DFT results

gaseous RuO2F2⁻ (doublet, anion of: difluorodioxoruthenium) was studied in ωB97X-D3(BJ), where its Hirshfeld charge q(Ru) equals 0.65 e, its Hirshfeld partial charge on each oxygen atom equals -0.45 e, its Hirshfeld partial charge on each fluorine atom equals -0.38 e, its Hirshfeld spin population ρ_spin(Ru) equals 0.49, its Hirshfeld N_α − N_β for each O atom equals 0.25 and its Hirshfeld N_α − N_β for each F atom equals 0.00.

Within ωB97X-D3(BJ), gaseous Ru(EtCp)Me(CO)2 (name: dicarbonyl(ethylcyclopentadienyl)(methyl)ruthenium) is found to have a Hirshfeld charge q(Ru) of 0.33 e, a q_Hirshfeld(EtCp) of -0.01 e, a Hirshfeld partial charge on the methyl (Me) ligand of -0.19 e and a net charge on each carbonyl ligand from Hirshfeld population analysis of -0.07 e.

gaseous Ru(NH2)2 (name: diamidoruthenium) was studied in ωB97X-D3(BJ) (remark: a ground state's spin is unsure), where its Hirshfeld charge q(Ru) equals 0.33 e, its net charge of each amido ligand from Hirshfeld population analysis equals -0.17 e, its Hirshfeld spin population ρ_spin(Ru) equals 1.85 and its Hirshfeld spin population of each amido (NH₂) group equals 0.07.

Within ωB97X-D3(BJ), gaseous Ru(EtCp)(CO) (name: carbonyl(ethylcyclopentadienyl)ruthenium) is found to have a Hirshfeld charge q(Ru) of 0.26 e, a q_Hirshfeld(EtCp) of -0.10 e, a Hirshfeld partial charge on the carbonyl (CO) ligand of -0.17 e, a Hirshfeld spin population ρ_spin(Ru) of 0.74, a Hirshfeld spin population on the ethylcyclopentadienyl ligand of 0.14 and an integrated spin density on the CO ligand (Hirshfeld partitioning) of 0.12.

Within ωB97X-D3(BJ), gaseous Ru(C2H4)(CO)2 (name: dicarbonyl(ethylene)ruthenium) is found to have a Hirshfeld charge q(Ru) of 0.35 e, a stockholder (Hirshfeld) charge on the coordinated ethene of -0.15 e, a min. signed Hirshfeld charge on one CO ligand of -0.11 e and a most positive Hirshfeld charge on a single CO ligand of -0.09 e.

gaseous RuO2H2⁺ (doublet, rearranged, cation of: dihydridodioxoruthenium) was studied in ωB97X-D3(BJ), where its Hirshfeld charge q(Ru) equals 1.04 e, its Hirshfeld partial charge on each oxygen atom equals -0.13 e, its algebraically smallest Hirshfeld charge of an individual hydrogen atom equals 0.11 e, its highest net charge on an individual hydrogen atom from Hirshfeld population analysis equals 0.12 e, its Hirshfeld spin population ρ_spin(Ru) equals 0.77 and its Hirshfeld N_α − N_β for each O atom equals 0.10.

Within ωB97X-D3(BJ), gaseous Ru(PF3)4⁺ (doublet, cation of: tetrakis(trifluorophosphine)ruthenium) is found to have a Hirshfeld charge q(Ru) of 0.11 e, a Hirshfeld charge on each trifluorophosphine ligand of 0.22 e, a Hirshfeld spin population ρ_spin(Ru) of 0.95 and a Hirshfeld spin population on each trifluorophosphine ligand of 0.01.

gaseous Ru(dmbd)(CO)3⁻ (doublet, rearranged, anion of: tricarbonyl(2,3-dimethylbutadiene)ruthenium) was studied in ωB97X-D3(BJ), where its Hirshfeld charge q(Ru) equals 0.22 e and its Hirshfeld spin population ρ_spin(Ru) equals 0.54.

Within ωB97X-D3(BJ), gaseous Ru(acac)(cod)⁺ (triplet, cation of: (acetylacetonato)(1,5-cyclooctadiene)ruthenium) is found to have a Hirshfeld charge q(Ru) of 0.64 e, a net Hirshfeld charge on the acetylacetonato ligand of 0.01 e, a Hirshfeld charge on the 1,5-cyclooctadiene ligand of 0.35 e, a Hirshfeld spin population ρ_spin(Ru) of 1.82, a Hirshfeld spin population on the acetylacetonato ligand of 0.13 and a Hirshfeld spin population on the 1,5-cyclooctadiene ligand of 0.05.

gaseous RuBr2(CO)4⁺ (doublet, cation of: dibromotetracarbonylruthenium) was studied in ωB97X-D3(BJ), where its Hirshfeld charge q(Ru) equals 0.32 e, its Hirshfeld partial charge on each bromine atom equals 0.05 e, its min. signed Hirshfeld charge on one CO ligand equals 0.13 e, its most positive Hirshfeld charge on a single CO ligand equals 0.16 e, its Hirshfeld spin population ρ_spin(Ru) equals 0.01 and its Hirshfeld N_α − N_β for each Br atom equals 0.49.

gaseous RuMeCl3 (name: trichloro(methyl)ruthenium) was studied in ωB97X-D3(BJ) (remark: a ground state's spin is unsure), where its Hirshfeld charge q(Ru) equals 0.51 e, its Hirshfeld partial charge on the methyl (Me) ligand equals -0.03 e and its Hirshfeld partial charge on each chlorine atom equals -0.16 e.

gaseous RuF(CO)⁺ (triplet, cation of: carbonylfluororuthenium) was studied in ωB97X-D3(BJ) (remark: a ground state's spin is unsure), where its Hirshfeld charge q(Ru) equals 0.96 e, its Hirshfeld charge q(F) equals -0.17 e, its Hirshfeld partial charge on the carbonyl (CO) ligand equals 0.21 e, its Hirshfeld spin population ρ_spin(Ru) equals 1.85, its Hirshfeld spin population ρ_spin(F) equals 0.15 and its integrated spin density on the CO ligand (Hirshfeld partitioning) equals 0.00.

gaseous RuO2I2⁻ (doublet, anion of: diiododioxoruthenium) was studied in ωB97X-D3(BJ), where its Hirshfeld charge q(Ru) equals 0.45 e, its Hirshfeld partial charge on each oxygen atom equals -0.42 e, its Hirshfeld partial charge on each iodine atom equals -0.31 e, its Hirshfeld spin population ρ_spin(Ru) equals 0.47, its Hirshfeld N_α − N_β for each O atom equals 0.31 and its Hirshfeld N_α − N_β for each I atom equals -0.03.

Within ωB97X-D3(BJ), gaseous RuCl2⁺ (quartet, cation of: ruthenium dichloride) is found to have a Hirshfeld charge q(Ru) of 0.85 e, a Hirshfeld partial charge on each chlorine atom of 0.08 e, a Hirshfeld spin population ρ_spin(Ru) of 2.44 and a Hirshfeld N_α − N_β for each Cl atom of 0.28.

gaseous Ru(C6H6)2⁺ (doublet, cation of: bis(benzene)ruthenium) was studied in ωB97X-D3(BJ), where its Hirshfeld charge q(Ru) equals 0.36 e, its least positive Hirshfeld charge on one benzene ligand equals 0.31 e, its most positive Hirshfeld charge on one benzene ligand equals 0.33 e, its Hirshfeld spin population ρ_spin(Ru) equals 0.64, its lowest Hirshfeld spin population on one benzene ligand equals 0.12 and its highest Hirshfeld spin population on one benzene ligand equals 0.24.

Within ωB97X-D3(BJ), gaseous RuF(CO)2 (name: dicarbonylfluororuthenium) is found to have a Hirshfeld charge q(Ru) of 0.48 e, a Hirshfeld charge q(F) of -0.37 e, a min. signed Hirshfeld charge on one CO ligand of -0.07 e, a most positive Hirshfeld charge on a single CO ligand of -0.04 e, a Hirshfeld spin population ρ_spin(Ru) of 0.98 and a Hirshfeld spin population ρ_spin(F) of 0.01.